Calculated properties

| Compound | Symmetry | System | Functional | Remark | Surface energy γ [J m⁻²] |
|---|---|---|---|---|---|
| ZrRuIrAl(110) slab | F-43m, #216 | 4.4 Å film | vdW-DF3-opt1 | doubtful: it includes the strain energy of another functional's geometry | 2.22 |
| Rb2PdH4(100) slab | P42/mnm, #136 | 5.8 Å film | r²SCAN | - | 0.21 |
| Nb6VPd(100) slab | I4/mmm, #139 | 6.9 Å film | r²SCAN | - | 2.28 |
| BaSr2CaSb2O | I4mm | (100) surface, 9.9 Å film | MACE-MPA-0 (machine-learned potential) | - | 0.52 |
| PtAg3(100) slab | I4/mmm, #139 | 6.1 Å film | r2SCAN+SOC | - | 1.28 |
| Pt5Ni4(001) slab | C2/m, #12 | 22.7 Å film | PET-OMat-S (machine-learned potential) | - | 1.91 |
| La2PdCuGe2 | P-6m2 | (11-20) surface, 6.4 Å film | r²SCAN | - | 1.31 |
| InBi | P4/nmm | (100) surface, 9.8 Å film | PBEsol | - | 0.49 |
| MgRh2Al(110) slab | P4/mmm, #123 | 8.5 Å film | PBEsol | - | 2.11 |
| SrMg2Pt(11-20) slab | R3m, #160 | 6.9 Å film | r²SCAN | - | 0.75 |
| Sc2SbBi(100) slab | Pbcm, #57 | 8.3 Å film | r2SCAN+SOC | doubtful: it includes the strain energy of another functional's geometry | 0.91 |
| CsTlZn2Sb2(11-20) slab | P-3m1, #164 | 4.5 Å film | r²SCAN | - | 0.35 |
| LiCu2Si(110) slab | Fm-3m, #225 | 8.0 Å film | rMS-RPBEl | doubtful: it includes the strain energy of another functional's geometry | 1.01 |
| BeO(0001) slab | P63/m, #176 | 5.5 Å film | r²SCAN | - | 1.32 |
| Sc2Te3(010) slab | C2/m, #12 | 12.2 Å film | r²SCAN | - | 0.35 |
| ScNbB3(001) slab | Cmcm, #63 | 6.2 Å film | PET-MAD-S 1.6 (machine-learned potential) | - | 3.35 |